Computed values

When the reaction HfH(cyclo[CCHCHCHCH])(Cp)* → HfH(Cp)* + cyclo[CCHCHCHCH]* on Hf/N-terminated HfN(100) is calculated with optB88-vdW//rev-vdW-DF2 (remark: the same calculation in rev-vdW-DF2 missed its lab check; the saddle has no imaginary mode on a rigid slab), the forward activation barrier from the adsorbed reactant is 1.50 eV.
We ran RPBE//rev-vdW-DF2 on the reaction Si3H8* → SiH3SiH2SiH2* + H* on Si-terminated tetragonal WSi2(112) precovered with 9.6 Si per nm² (1.24 nm² cell) (remark: the reactant is unbound in this method, so this means little) and found that its forward activation barrier from the adsorbed reactant is 0.47 eV.
When the reaction cyclo[CH(O)CHCHCHCHCH]* → C6H6* + O* on W(110) is calculated with optB88-vdW//rev-vdW-DF2 (remark: the same calculation in rev-vdW-DF2 missed its lab check), the forward activation barrier from the adsorbed reactant is 0.19 eV.
We ran optB88-vdW//rev-vdW-DF2 on the surface reaction CH3CH(CH3)OH_ads → CH3CH(CH3)O_ads + H_ads on Ir(111) with 2.9 × 10¹⁴ cm⁻² of preadsorbed CH2CHCH2 (in-plane cell area 1.03 nm²) (remark: the same calculation in rev-vdW-DF2 missed its lab check on clean surfaces' barriers; the layer rearranges into a higher form than its reference, and a lower one may exist) and found that its forward activation barrier from the adsorbed reactant is 0.56 eV.
We ran optB88-vdW//rev-vdW-DF2 on the reaction Si3H8* → SiH3SiH2* + SiH3* on Si-terminated Mo3Si(110) precovered with 3.0 CO per nm² (1.35 nm² cell) (remark: the same calculation in rev-vdW-DF2 missed its lab check on clean surfaces' barriers; it may split as it lands) and found that its forward activation barrier from the adsorbed reactant is 0.44 eV.
When the reaction chd* → cyclo[CH2CHCHCHCHCH]* + H* on Si/Ti-terminated C54-TiSi2(131) (axes a < b < c) (chd: 1,3-cyclohexadiene) is calculated with r2SCAN+rVV10//rev-vdW-DF2 (remark: the same calculation in rev-vdW-DF2 missed its lab check), the forward activation barrier from the adsorbed reactant is 0.60 eV and the transition-state energy referenced to the vapor-phase reactant is -1.34 eV.
When the splitting of N2H4* into 2 NH2* on the molybdenum (110) facet bearing an acetylacetonate (acac) adlayer of 2.3 ligands per nm² (1.75 nm² cell, acac: acetylacetonate) is calculated with optB88-vdW//rev-vdW-DF2 (remark: the same calculation in rev-vdW-DF2 missed its lab check on clean surfaces' barriers; the layer has a lower arrangement that the search missed), the forward activation barrier from the adsorbed reactant is 0.37 eV.
When the reaction NH3* → NH2* + H* on Ru(0001) precovered with 3.9 C2H5 per nm² (1.02 nm² cell) is calculated with r2SCAN+rVV10//rev-vdW-DF2 (remark: the same calculation in rev-vdW-DF2 missed its lab check on clean surfaces' barriers), the forward activation barrier from the adsorbed reactant is 1.37 eV, the ETS − E(separately adsorbed products) is 1.69 eV, the transition-state energy referenced to the vapor-phase reactant is 0.55 eV and the transition-state energy relative to that on the clean surface, both referenced to the gas phase is 0.61 eV.